First-principles data

RPBE ΔSCF on r²SCAN+rVV10 geometries predicts that a surface Ni atom (bonded to 4 Si, and to C of the adsorbate; 0.2 Å above the adsorbate-free surface's top heavy atom) beside intact adsorbed Mo(CO)6 on clean (010) face of orthorhombic NiSi (Pnma, shortest axis b) (coverage 0.89 × 10¹⁴ cm⁻²) (remark: its lab check passed, but had no case like this; the thin slab distorts; the surface is metastable, as it has a lower form; its calibration, in a metal, may not carry over; at best metastable, as a reacted form is lower; a bond of the surface opens) has a Ni 2p3/2 BE (vs. EF, one-point calibration to experiment) of 853.64 eV.
PBEsol ΔSCF on r²SCAN+rVV10 geometries predicts that a surface Ni atom (bonded to 6 Al and 4 Ni, and to S of the adsorbate; level with the adsorbate-free surface's top heavy atom) beside intact adsorbed EtSH on bare, unpassivated (110) NiAl (coverage 1.08 × 10¹⁴ cm⁻²) (remark: its lab check passed, but had no case like this) has a Ni 2p3/2 BE (vs. EF, one-point calibration to experiment) of 852.81 eV and a Ni 2p3/2 binding energy shift relative to the substrate peak of -0.07 eV.